Computed values

We ran PBE+D3(BJ) on TiReSe4 (P-6m2) (on the lattice of WReSe4) and found that its average nearest-neighbor distance is 2.521 Å and its mean bond length between the Ti site and its 6 nearest neighbours is 2.518 Å.
We ran DFT (PBE) on PdNi3Ge2Si2 (Pm) (+1.5% biaxial strain in the (010) plane, other dimensions held) and found that its average nearest-neighbor distance is 2.373 Å, its shortest Pd–X distance (X in the first shell) is 2.389 Å and its maximum first-shell Pd–neighbour separation r_max is 2.963 Å.
We ran PBE+D3(BJ) on TiAsCl (P3m1) (+1% biaxial strain in the (0001) plane, other dimensions held) and found that its average nearest-neighbor distance is 2.508 Å, its shortest As–X distance (X in the first shell) is 2.480 Å and its maximum first-shell As–neighbour separation r_max is 2.480 Å.
When Ti4CN (I-4m2) (+1% biaxial strain in the (001) plane, other dimensions held) is calculated with DFT (PBEsol), the average nearest-neighbor distance is 2.054 Å, the shortest Ti–X distance (X in the first shell) is 2.043 Å and the maximum first-shell Ti–neighbour separation r_max is 2.105 Å.
We ran DFT (PBEsol) on Co2P (Pnma) (+2.4% biaxial strain in the (100) plane, other dimensions held) and found that its average nearest-neighbor distance is 2.201 Å, its shortest Co–X distance (X in the first shell) is 2.172 Å and its maximum first-shell Co–neighbour separation r_max is 2.908 Å.
We ran DFT (PBEsol) on alpha-bismuth iron oxide (+3.6% biaxial strain in the (0001) plane, other dimensions held) and found that its average nearest-neighbor distance is 2.024 Å, its shortest Fe–X distance (X in the first shell) is 1.962 Å and its maximum first-shell Fe–neighbour separation r_max is 2.188 Å.
We ran DFT (PBE) on cobalt metal (Fm-3m) (+1.5% uniaxial strain along [111], other dimensions held) and found that its average nearest-neighbor distance is 2.491 Å, its shortest Co–X distance (X in the first shell) is 2.491 Å and its maximum first-shell Co–neighbour separation r_max is 2.516 Å.
When Fe6ZnSi (P2/m) (+1.6% uniaxial strain along [100], other dimensions held) is calculated with DFT (PBE), the average nearest-neighbor distance is 2.444 Å, the shortest Zn–X distance (X in the first shell) is 2.476 Å and the maximum first-shell Zn–neighbour separation r_max is 3.051 Å.
When MgPb4S3Se2 (Cm) (+3% shear strain between [001] and [010]) is calculated with DFT (r2SCAN), the average nearest-neighbor distance is 2.776 Å, the shortest S–X distance (X in the first shell) is 2.627 Å and the maximum first-shell S–neighbour separation r_max is 3.200 Å.
When ordered Mg0.5Zn0.5O (C2/m) (+3% biaxial strain in the (001) plane, other dimensions held) is calculated with DFT (PBEsol), the average nearest-neighbor distance is 2.120 Å, the shortest Mg–X distance (X in the first shell) is 2.110 Å and the maximum first-shell Mg–neighbour separation r_max is 2.170 Å.
When Hg5STe4 (I4/mmm) (on the lattice of Pb5STe4) is calculated with DFT (PBE), the average nearest-neighbor distance is 2.834 Å and the mean bond length between the Hg site and its 6 nearest neighbours is 3.246 Å.
When Sn4SSe7 (P3m1) (on the lattice of W4SSe7) is calculated with PBE+D3(BJ), the average nearest-neighbor distance is 2.744 Å and the mean bond length between the Sn site and its 6 nearest neighbours is 2.827 Å.